1. 2-atom Ir cluster on bare β-Mo2N(001), most stable horizontal arrangement: GGA-PBEsol min. d(Ir–Ir), intracluster 2.75 Å, d_min to surface N 1.91 Å, total Bader charge of the cluster -1.06 e, sum of the Hirshfeld spin moments of the cluster atoms 0.0 Bohr magnetons, cluster–support adhesion energy, E_adh (gas-phase cluster fixed in the adsorbed geometry as reference, positive for binding) 10.51 eV
2. a 3-atom Ir cluster on bare monoclinic HfO2(-111), lowest flat-lying form: r²SCAN+rVV10 min. d(Ir–Ir), intracluster 2.48 Å, d_min to surface O 2.04 Å, total Bader charge of the cluster -0.08 e, sum of the Hirshfeld spin moments of the cluster atoms 1.0 Bohr magnetons, cluster–support adhesion energy, E_adh (gas-phase cluster fixed in the adsorbed geometry as reference, positive for binding) 5.84 eV
3. Ir_2 on TiN(111) with the next N plane completely substituted by O, energetically preferred 3D or upright adsorption geometry: r²SCAN+rVV10 (remark: an idealized termination) min. d(Ir–Ir), intracluster 2.24 Å, d_min to surface O 2.04 Å, total Bader charge of the cluster 0.30 e, sum of the Hirshfeld spin moments of the cluster atoms 3.9 Bohr magnetons, cluster–support adhesion energy, E_adh (gas-phase cluster fixed in the adsorbed geometry as reference, positive for binding) 1.86 eV
4. clean α-MoO3(010) surface with an adsorbed Ir_3 cluster, most stable horizontal arrangement: r²SCAN+rVV10 min. d(Ir–Ir), intracluster 2.48 Å, d_min to surface O 1.91 Å, total Bader charge of the cluster 1.39 e, sum of the Hirshfeld spin moments of the cluster atoms 0.9 Bohr magnetons, cluster–support adhesion energy, E_adh (gas-phase cluster fixed in the adsorbed geometry as reference, positive for binding) 7.59 eV
5. 3-atom Ir cluster adsorbed on Si(111) whose top Si atoms each carry one CH3, most stable horizontal arrangement: r²SCAN+rVV10 (remark: may include a change of the surface itself; the flat form may be barely stable, or a saddle) min. d(Ir–Ir), intracluster 2.21 Å, d_min to surface H 2.21 Å, total Bader charge of the cluster -0.05 e, sum of the Hirshfeld spin moments of the cluster atoms 1.1 Bohr magnetons, cluster–support adhesion energy, E_adh (gas-phase cluster fixed in the adsorbed geometry as reference, positive for binding) 0.64 eV
6. cluster of 6 Ir atoms on Cu(100), most stable horizontal arrangement: r²SCAN+rVV10 min. d(Ir–Ir), intracluster 2.44 Å, d_min to surface Cu 2.51 Å, total Bader charge of the cluster -1.45 e, sum of the Hirshfeld spin moments of the cluster atoms 2.0 Bohr magnetons, cluster–support adhesion energy, E_adh (gas-phase cluster fixed in the adsorbed geometry as reference, positive for binding) 15.86 eV
7. cluster of 4 Ir atoms on Mo(110), most stable horizontal arrangement: r²SCAN+rVV10 min. d(Ir–Ir), intracluster 2.72 Å, d_min to surface Mo 2.43 Å, total Bader charge of the cluster -3.01 e, sum of the Hirshfeld spin moments of the cluster atoms 0.0 Bohr magnetons, cluster–support adhesion energy, E_adh (gas-phase cluster fixed in the adsorbed geometry as reference, positive for binding) 23.05 eV
8. cluster of 4 Ir atoms on Ru(0001), energetically preferred 3D or upright adsorption geometry: r²SCAN+rVV10 min. d(Ir–Ir), intracluster 2.47 Å, d_min to surface Ru 2.48 Å, total Bader charge of the cluster -0.70 e, sum of the Hirshfeld spin moments of the cluster atoms 0.0 Bohr magnetons, cluster–support adhesion energy, E_adh (gas-phase cluster fixed in the adsorbed geometry as reference, positive for binding) 13.52 eV
9. cluster of 3 Ir atoms on a single layer of 1T-PtSe2, energetically preferred 3D or upright adsorption geometry: r²SCAN+rVV10 min. d(Ir–Ir), intracluster 2.36 Å, d_min to surface Se 2.39 Å, total Bader charge of the cluster 0.03 e, sum of the Hirshfeld spin moments of the cluster atoms 2.3 Bohr magnetons, cluster–support adhesion energy, E_adh (gas-phase cluster fixed in the adsorbed geometry as reference, positive for binding) 5.18 eV
10. 6-atom iridium nucleus on α-cristobalite SiO2(101) bearing 4.9 single (non-geminal) silanols per nm², energetically preferred 3D or upright adsorption geometry: r²SCAN+rVV10 (remark: may include a change of the surface itself; the program warned about an electronic state) min. d(Ir–Ir), intracluster 2.34 Å, d_min to surface O 2.01 Å, total Bader charge of the cluster -0.02 e, sum of the Hirshfeld spin moments of the cluster atoms 2.0 Bohr magnetons, cluster–support adhesion energy, E_adh (gas-phase cluster fixed in the adsorbed geometry as reference, positive for binding) 2.02 eV
11. Ir_3/RuAl(110) (clean surface), most stable horizontal arrangement: GGA-PBEsol min. d(Ir–Ir), intracluster 2.54 Å, d_min to surface Ru 2.40 Å, total Bader charge of the cluster -2.61 e, sum of the Hirshfeld spin moments of the cluster atoms 0.0 Bohr magnetons, cluster–support adhesion energy, E_adh (gas-phase cluster fixed in the adsorbed geometry as reference, positive for binding) 14.20 eV
12. Ir4 adsorbed on clean wurtzite ZnO(10-10), most stable horizontal arrangement: r²SCAN+rVV10 (remark: the flat form isn't level) min. d(Ir–Ir), intracluster 2.32 Å, d_min to surface O 2.00 Å, total Bader charge of the cluster 0.07 e, sum of the Hirshfeld spin moments of the cluster atoms 4.0 Bohr magnetons, cluster–support adhesion energy, E_adh (gas-phase cluster fixed in the adsorbed geometry as reference, positive for binding) 5.85 eV
13. Ir_5 cluster on an h-BN monolayer, energetically preferred 3D or upright adsorption geometry: r²SCAN+rVV10 min. d(Ir–Ir), intracluster 2.33 Å, d_min to surface B 2.17 Å, total Bader charge of the cluster 0.00 e, sum of the Hirshfeld spin moments of the cluster atoms 4.8 Bohr magnetons, cluster–support adhesion energy, E_adh (gas-phase cluster fixed in the adsorbed geometry as reference, positive for binding) 2.66 eV
14. Ir4 cluster on Ir(111), energetically preferred 3D or upright adsorption geometry: r²SCAN+rVV10 min. d(Ir–Ir), intracluster 2.45 Å, d_min to surface Ir 2.55 Å, total Bader charge of the cluster 0.01 e, sum of the Hirshfeld spin moments of the cluster atoms 0.0 Bohr magnetons, cluster–support adhesion energy, E_adh (gas-phase cluster fixed in the adsorbed geometry as reference, positive for binding) 12.43 eV